Q: What does r2SCAN on HSE06 geometries give for a substitutional Ti impurity at the Hf site next to the F interstitial (Ti(Hf)–F(i)) in m-hafnium oxide (charge -2, spin 1/2, about C1 symmetry, nucleus: F with 3 Hf at 2.19 to 2.37 Å and 5 O at 2.28 to 2.52 Å, part of the defect, 3.25 Å from the atom with the most spin)?
A: The spin-up minus spin-down electron count in the atom's Voronoi cell is 0.004 electrons.

Q: What does RPBE on rescaled r2SCAN geometries give for a free-standing 1 nm diameter [0001] nanowire of TaSi2 [P6222] (36 atoms per repeat, as Ta12Si24) (remark: not checked against measurements; partly reconstructed from the ideal cut)?
A: The energy per atom relative to the bulk crystal at 0 K is 0.703 eV/atom and the surface excess energy based on nominal area at 0 K is 1.92 J m⁻².

Task: estimate the HSE06 ΔSCF on r2SCAN geometries result for a Zn atom (neighbours O at 1.86, 1.98 and 2.02 Å; H at 1.63 Å; nearest metal Ga at 2.90 Å; 1.63 Å from the defect) at interstitial H (charge -1; as H on metal; nearest metals Zn at 1.6 Å, In at 1.9 Å, Ga at 2.5 Å, Ga at 3.0 Å and Ga at 3.4 Å) in amorphous phase of In-Ga-Zn-O with 1:1:2 cation stoichiometry (remark: not checked against measurements; a learned potential made the glass; usually not the lowest form at this charge; includes a lasting rearrangement of the glass; without the cell's charged background, about 0.2 eV higher per unit of positive charge).
Answer: Zn 2p XPS binding energy shift vs. the mean over Zn atoms in the defect-free film -0.19 eV

Task: estimate the LAK on r2SCAN geometries result for an O atom (bonded to 1 In, 1 Ga and 1 Zn; 3.27 Å from the defect) at an O vacancy (charge +2; the missing O was bonded to 2 Ga and 2 Zn; nearest metals Ga at 2.1 Å, Zn at 2.2 Å, Zn at 2.5 Å, Ga at 2.6 Å and Ga at 3.4 Å) in amorphous In-Ga-Zn oxide (In:Ga:Zn = 1:2:1) (remark: such values missed their lab check; a learned potential made the glass).
Answer: nuclear quadrupole coupling constant C_Q of ¹⁷O 2.45 MHz

Q: What does r2SCAN+rVV10//rev-vdW-DF2 give for the reaction SiH3CH3* → CH3* + SiH3* on Si-terminated CoSi2(111) precovered with 5.4 CH3 per nm² (1.12 nm² cell) (remark: the same calculation in rev-vdW-DF2 missed its lab check on clean surfaces' barriers; the surface itself rearranges; it binds differently on the clean surface)?
A: The TS energy shift, covered minus clean surface, gas-referenced is 0.25 eV.

Task: estimate the G0W0@ωB97X-D3(BJ)//ωB97X-D3(BJ) result for gaseous Ir(NO) (name: nitrosyliridium) (remark: not checked against measurements).
Answer: EB of occupied level 7 (numbered from the HOMO, degenerate levels grouped) 36.9 eV

Q: What does RPBE//rev-vdW-DF2 give for Ru(acac)3 adsorbed on Al-terminated RuAl(100) precovered with 4.3 C2H5 per nm² (1.61 nm² cell, acac: acetylacetonate) (remark: the same calculation in rev-vdW-DF2 missed its lab check on clean surfaces)?
A: The adsorption energy, with more negative values meaning stronger binding is 4.38 eV and the adsorption energy difference from the bare surface (positive if weaker) is 5.25 eV.

Task: estimate the ωB97M-V/SMD//B3LYP-D4 result for the aqueous cleavage of the Si-Ge bond of Si(GeH3)(SiH3)(OH)-GeH3 (a cluster model of SiGe) by HF2⁻ (3 further explicit waters, etchant at 1 mol/L, associative path) (remark: this method missed its lab check).
Answer: ΔGRC relative to isolated reactants (T = 25 °C) 17.8 kJ/mol, Gibbs energy change at 25 °C on going from the separated reactants to transition state 1 (Si-F formation accompanied by 2 H transfers) 56.5 kJ/mol, free-energy difference at 25 °C (first intermediate, an adduct, minus separated reactants) 35.8 kJ/mol, relative Gibbs energy ΔG of INT2 (bond cleaved, incoming group bound to the central atom, 25 °C, separated reactants as zero) 42.2 kJ/mol and ΔGPC relative to isolated reactants (T = 25 °C) -80.8 kJ/mol

Q: What does CCSD(T) with measured sublimation enthalpies and rev-vdW-DF2's formation energy of the solid give for the reaction NiCp(NO)(g) + SiH2Cl2(g) → NiSi(s) + 2/3 CpH(g) + 1/3 C2H2(g) + CO(g) + 1/6 H2(g) + 1/2 N2(g) + 2 HCl(g)?
A: The reaction enthalpy at 298 K is -0.68 eV.

Task: estimate the HSE06 + transition-state theory with a kT/h prefactor result for a Ge dangling bond (backed by three Ge) near the interface of SiO2 on Ge(001) (1.1 Å into the Ge from interface 2, total charge 0, reaction: Ge• + HF → Ge-F + H) (remark: one path at one site in one model; a route with other bond changes is lower; not checked against measurements).
Answer: log10(k_forward [s⁻¹]), ZPE included, at 125 °C -13.5, log10(k_forward [s⁻¹]), ZPE included, at 400 °C -2.5, log10(k_reverse [s⁻¹]) at 125 °C, incl. ZPE 6.9 and log10(k_reverse [s⁻¹]) at 400 °C, incl. ZPE 9.6

Task: estimate the ωB97M-V//ωB97X-D3(BJ) result for the gas-phase dissociative ionization e⁻ + MgCp(CF3) → Mg(CF3) + Cp⁺ + 2 e⁻ (remark: not checked against measurements).
Answer: thermodynamic threshold (T = 0 K) 11.98 eV

Q: What does r2SCAN+rVV10 give for a shorted capacitor of wurtzite ZnO (0001) between NiAl(110) electrodes (8 cation planes thick, CsCl-type NiAl strained to fit the film, abrupt single-domain model, at the interface that the polarization points toward) (remark: not checked against measurements)?
A: The areal density of contacts between zinc in the film and nickel in the electrode is 11.1 per nm², the shortest Zn(film)–Ni(electrode) distance is 2.46 Å, the average Zn–Ni contact length (Zn in the film, Ni in the electrode) is 2.59 Å, the areal density of contacts between zinc in the film and aluminum in the electrode is 11.1 per nm², the shortest Zn(film)–Al(electrode) distance is 2.73 Å and the average Zn–Al contact length (Zn in the film, Al in the electrode) is 2.79 Å.